Computed values

According to PBEsol ΔSCF on HSE06 geometries, a Si atom (bonded to 3 O at 1.61 to 1.81 Å and 1 Si at 2.59 Å; 2.2 Å from the defect's centre; 2.0 Å into the amorphous SiO2 from the interface at the Si face (0001) of 4H-SiC) at an O vacancy with added 2 H (charge +2; 1.2 Å into the amorphous SiO2 from the interface at the Si face (0001) of 4H-SiC) in a stack of 4H-SiC slab with SiO2-covered polar surfaces (remark: atoms' shifts narrowly missed their lab check; one small model of the interface; the passivant doesn't stay bonded at the defect; the frozen core made Si's shifts 12% too large in test molecules; includes this model's interface dipole) has a shift in the silicon 2p core-electron binding energy from its mean inside the pristine 4H-SiC of 2.85 eV, a Si 2p initial-state shift with respect to the average binding energy in the interior of the 4H-SiC without the defect of 2.34 eV and a final-state contribution to the Si 2p core-level shift relative to the mean line inside defect-free 4H-SiC of 0.51 eV.
According to HSE06 ΔSCF, a Si atom (bonded to 1 H at 1.47 Å, 1 N at 1.71 Å and 2 Si at 2.33 to 2.35 Å; bonded to the added H; 1.2 Å into the Si from the interface) at interstitial H (charge -1; 0.1 Å into the amorphous Si4O5N2 from the interface) in a stack of Si4O5N2/Si(001) stack (remark: atoms' shifts narrowly missed their lab check; one small model of the interface; the frozen core made Si's shifts 12% too large in test molecules) has a change in the same atom's Si 2p binding energy on introducing the defect of -1.38 eV.
At the PBEsol ΔSCF on HSE06 geometries level, a Si atom (bonded to 3 O at 1.61 to 1.70 Å and 1 Si at 2.38 Å; 1.1 Å from the defect's centre; 1.2 Å into the amorphous SiO2 from the SiO2/HfO2 interface nearest the channel's upper face) at an O vacancy (charge 0; 1.6 Å into the amorphous SiO2 from the SiO2/HfO2 interface nearest the channel's upper face) in a stack of HfO2/SiO2 on Si(001) (remark: atoms' shifts narrowly missed their lab check; one small model of the interface; a final state kept from drawing electrons into an empty level; the frozen core made Si's shifts 12% too large in test molecules) shows a change in the same atom's Si 2p binding energy on introducing the defect of -0.34 eV, a Si 2p initial-state shift referenced to the same atom without the defect of 0.04 eV and a final-state component of the Si 2p CLS vs. the same atom in the defect-free cell of -0.38 eV.
According to HSE06 ΔSCF, a Si atom (bonded to 3 O at 1.61 to 1.65 Å and 1 Si at 2.53 Å; 1.3 Å from the defect's centre; 5.6 Å into the amorphous SiO2 from the other interface) at an O vacancy (charge 0; 5.6 Å into the amorphous SiO2 from the interface) in a stack of SiO2 on Si(001) (model 3) (remark: atoms' shifts narrowly missed their lab check; one small model of the interface; the frozen core made Si's shifts 12% too large in test molecules) has a change in the same atom's Si 2p binding energy on introducing the defect of -0.62 eV.
According to HSE06 ΔSCF, a Si atom (bonded to 3 O at 1.54 to 1.55 Å; 2.6 Å from the defect's centre; 3.4 Å into the amorphous SiO2 from the interface) at an O vacancy (charge +2; 3.4 Å into the amorphous SiO2 from the interface) in a stack of monoclinic HfO2(001) on amorphous SiO2 (remark: atoms' shifts narrowly missed their lab check; one small model of the interface; atoms move off their sites; the frozen core made Si's shifts 12% too large in test molecules) has a change in the same atom's Si 2p binding energy on introducing the defect of 2.62 eV.
According to r2SCAN ΔSCF on HSE06 geometries, a Si atom (bonded to 3 N at 1.77 to 1.86 Å; 0.0 Å from the defect's centre; 5.2 Å into the amorphous Si3N4 from the interface at the N face (000-1) of Al0.25Ga0.75N) at a Si dangling bond (backed by three N) (charge -1; 5.2 Å into the amorphous Si3N4 from the interface at the N face (000-1) of Al0.25Ga0.75N) in a stack of Si3N4/Al0.25Ga0.75N (polar faces) (remark: atoms' shifts narrowly missed their lab check; one small model of the interface; the frozen core made Si's shifts 12% too large in test molecules) has a ΔBE(Si 2p) vs. the interior mean of defect-free amorphous Si3N4 of -2.54 eV.
At the HSE06 ΔSCF level, a Si atom (bonded to 3 Si at 2.34 to 2.36 Å and 1 Ge at 2.37 Å; 4.9 Å from the defect's centre; 7.6 Å into the Si0.75Ge0.25 from the interface) at interstitial H (charge +1; 6.8 Å into the Si0.75Ge0.25 from the interface) in a stack of SiO2/Si0.75Ge0.25(001) stack with the Si0.75Ge0.25 coherently strained to silicon (remark: atoms' shifts narrowly missed their lab check; one small model of the interface; the alloy is an ordered stand-in; the frozen core made Si's shifts 12% too large in test molecules) shows a ΔEB(Si 2p) with respect to the mean EB inside the Si0.75Ge0.25 without the defect of 0.26 eV.
According to PBEsol ΔSCF on HSE06 geometries, a Si atom (bonded to 3 O at 1.65 to 1.70 Å and 1 Si at 2.36 Å; 1.3 Å from the defect's centre; 1.5 Å into the amorphous SiO2 from the interface) at an O vacancy (charge -2; 0.4 Å into the amorphous SiO2 from the interface) in a stack of SiO2-on-Si3N4 structure (remark: atoms' shifts narrowly missed their lab check; one small model of the interface; the carrier is trapped on other atoms nearby; the frozen core made Si's shifts 12% too large in test molecules; includes this model's interface dipole) has a ΔBE(Si 2p) vs. the interior mean of defect-free amorphous Si3N4 of -0.55 eV, a Si 2p core-level shift in the initial-state approximation, relative to the average for atoms inside the amorphous Si3N4 in the absence of the defect of -0.66 eV and a total minus initial-state Si 2p BE shift, both measured from the mean line inside the amorphous Si3N4 with the defect absent of 0.11 eV.